Computed values

PET-MAD-S 1.6 (machine-learned potential) gives InAlSb2 (space group Ima2) a formation energy of -0.24 eV/atom.
MS2 predicts that cubic SnGaNiMn (space group F-43m) has a net magnetic moment of 1.00 μB/atom.
LDA predicts that rhombohedral Au4C3 (space group R-3m) (remark: doubtful: it includes the strain energy of another functional's geometry) has a formation energy of 1.68 eV/atom.
PET-OMat-S (machine-learned potential) predicts that monoclinic Pb6OTe5 (space group C2/m) (ε_biax = -1.2% in the (001) plane) has a volume of 33.1 Å³/atom.
PBE predicts that trigonal ordered ReS1.5Te0.5 (space group P3m1) has a net magnetic moment of 0.07 μB/atom.
PBE gives rutile MgF2 (ε_biax = +3% in the (001) plane) a lattice constant a of 4.824 Å, a lattice constant c of 3.034 Å, a density of 2.930 g/cm³, a mean distance to the nearest neighbour of 2.021 Å, a shortest distance from F to its first shell of neighbours of 2.021 Å and a longest distance from F to its first shell of neighbours of 2.077 Å. In the lab, unstrained MgF2 (sellaite, P42/mnm) shows a density of 3.15 g/cm³ (given as specific gravity). In the lab, unstrained MgF2 (tetragonal, P42/mnm) shows a = 4.623, c = 3.052 Å (298 K).
HSEsol gives a free-standing 2D crystal of CuF2 (ε_biax = -1.2% in plane) a largest spin moment on one atom of 0.805 μB.
PBEsol predicts that Sc3In2N5 (space group I4/mmm) has a lattice constant a of 3.213 Å, a lattice constant c of 22.80 Å, a density of 6.133 g/cm³ and a mean distance to the nearest neighbour of 2.232 Å.